Calculated properties

Calculations on Sr$_2$RhAgC [P4/mmm] with r²SCAN yield a volume per atom of 23 Å3/atom.

Calculations on SrBi3O4I3 [I4mm] with r2SCAN+rVV10 yield an electron band mass of 0.29 mₑ.

Calculations on Ca2Pt3AuAl4 [P-4m2] with r²SCAN yield a plasma frequency ω$_p$ of 4.93 eV, a Fermi velocity v$_F$ (rms) of 6.09 ×10⁵ m/s, a ρλ of 13.1 ×10⁻¹⁶ Ω m², a lowest plasma frequency ω$_p$ of 3.74 eV, a largest principal plasma frequency of 5.42 eV and a ρλ along the most favorable axis of 10.6 ×10⁻¹⁶ Ω m².

With r2SCAN+rVV10, we obtain for Ba$_3$P$_3$I$_2$ [Pnma] a CIELAB lightness of 51, a CIELAB a* of -3, a colour coordinate b* of -6 and a CIE 1976 a,b chroma of 6.

Calculations on V3Ir5 [Amm2] with r²SCAN yield a 3d-projected local density of states at the Fermi level per eV per vanadium atom of 0.70 and a 5d-projected local density of states at the Fermi level per eV per iridium atom of 0.31.

Calculations on Ca$_2$Bi$_4$Sb [I4/mmm] with r2SCAN+rVV10 yield a bismuth 6s occupation number per atom of 1.9, an occupied Bi 6s band center relative to the Fermi level of -10.87 eV, a bismuth 6p occupation number per atom of 3.6, an occupied Bi 6p band center relative to the Fermi level of -2.52 eV, an antimony 5s occupation number per atom of 1.9 and an occupied Sb 5s band center relative to the Fermi level of -9.10 eV.

With r²SCAN, we obtain for Ca$_5$TiN$_4$F$_2$ [Amm2] a calculated direct gap E$_g$^dir of 2.24 eV.

With r2SCAN+rVV10, we obtain for La$_2$Ge$_2$Se [R$\bar{3}$m] an interband contribution to ε$_2$ at 0.5 eV of 35, an interband contribution to ε$_2$ at 0.75 eV of 35, an interband contribution to ε$_2$ at 1 eV of 25, an interband contribution to ε$_2$ at 1.25 eV of 23, an interband contribution to ε$_2$ at 1.5 eV of 23 and an interband contribution to ε$_2$ at 2 eV of 12.

Calculations on NaSnN [P6$_3$mc] with r2SCAN+SOC yield a spin splitting ΔE$_{VB}$ of 29 meV, an energy separation of the spin-split conduction bands of 0.00 meV and a spin-splitting coefficient α$_{CB}$ of 0.17 eV Å.

With r²SCAN, we obtain for La$_7$Ni$_{16}$ [I$\bar{4}$2m] a nearest-neighbour spacing d(Ni–Ni) of 2.43 Å and a nearest-neighbour La–Ni distance of 2.79 Å.

Calculations on In$_3$V$_2$F$_9$ [R$\bar{3}$c] with r2SCAN+U yield a total magnetic moment per atom of 0.0 μB per atom.

Calculations on Tl$_2$MgCl$_3$F [Immm] with r2SCAN+SOC yield a spin splitting ΔE$_{VB}$ of 0.00 meV, a valence-band spin-splitting strength α$_v$ of 0.00 eV Å, an energy separation of the spin-split conduction bands of 0.00 meV and a spin-splitting coefficient α$_{CB}$ of 0.00 eV Å.

With r²SCAN, we obtain for LaCu$_4$Al [Cmmm] a V$_{zz}$(La) of 5.41 ×10²¹ V/m², an EFG asymmetry (La) of 0.42, an abs(C$_Q$) for La of 26.9 MHz, a highest zero-field quadrupole resonance frequency of the La nuclei of 5.67 MHz, a V$_{zz}$(Al) of -0.54 ×10²¹ V/m² and an EFG asymmetry (Al) of 0.22.

Calculations on NiIrAs [P4/nmm] with HSE yield a calculated band gap of 0.0 eV.

With r²SCAN, we obtain for BaMg$_6$Zn$_2$ [P4/mmm] a barium 5p occupation number per atom of 6.0, an occupied Ba 5p band center relative to the Fermi level of -13.65 eV, a zinc 3d occupation number per atom of 10 and an occupied Zn 3d band center relative to the Fermi level of -7.27 eV.

With r²SCAN, we obtain for Nowotny phase Nb$_5$Si$_3$N an interband contribution to ε$_2$ at 0.5 eV of 89, an interband contribution to ε$_2$ at 0.75 eV of 67, an interband contribution to ε$_2$ at 1 eV of 46, an interband contribution to ε$_2$ at 1.25 eV of 39, an interband contribution to ε$_2$ at 1.5 eV of 31 and an interband contribution to ε$_2$ at 2 eV of 21.

With r²SCAN, we obtain for PtGa2Al8 [C2/m] a mean atoms-in-molecules (AIM) basin volume for Pt of 38.4 Å³, a mean atoms-in-molecules (AIM) basin volume for Ga of 23.9 Å³ and a mean atoms-in-molecules (AIM) basin volume for Al of 12.9 Å³.

Calculations on C13H6S12 [P-1] with HSE yield a calculated band gap of 1.8 eV.

With r²SCAN, we obtain for PuSiPO [Pmc2$_1$] a nearest-neighbour Si–O distance of 1.80 Å, a nearest-neighbour Si–P distance of 2.40 Å and a nearest-neighbour Pu–O distance of 2.58 Å.

Calculations on Ag$_3$Bi$_3$GeS$_8$ [R$\bar{3}$m] with r²SCAN yield a basal-plane hole effective mass of 0.30 mₑ and an effective mass of holes in the c direction of 0.63 mₑ.

With r²SCAN, we obtain for L10 NiCu [P4/mmm] a μ_0M_s of 0.19 T and a spin polarization of the density of states at the Fermi level of -57 %.

With r²SCAN, we obtain for SrCaNi$_4$Sn$_2$ [P$\bar{6}$m2] a mean atoms-in-molecules (AIM) basin volume for Sr of 20.9 Å³, a mean atoms-in-molecules (AIM) basin volume for Ca of 15.0 Å³, a mean atoms-in-molecules (AIM) basin volume for Ni of 18.7 Å³ and a mean atoms-in-molecules (AIM) basin volume for Sn of 27.1 Å³.

Calculations on KAcZnS$_3$ [P2$_1$/m] with r2SCAN+rVV10 yield a hole effective mass along the b axis of 1.1 mₑ, an effective hole mass along a direction 8° from the a axis of 4.4 mₑ and a m* of holes at 8° from the normal to (001) of 5.8 mₑ.

Calculations on Ba$_2$IrO$_4$ [I4$_1$/acd] with r²SCAN (remark: metallic, and in good metals electrons carry most of the heat) yield a Pugh's ratio B/G of 2.36, a longitudinal elastic wave velocity (v$_l$) of 4.81 km s⁻¹, a speed of sound (transverse waves) of 2.51 km s⁻¹, a Debye-averaged speed of sound of 2.80 km s⁻¹, a Debye temperature θ$_D$ of 335 K and a minimum lattice thermal conductivity κ$_{min}$ of 0.88 W m-1 K-1.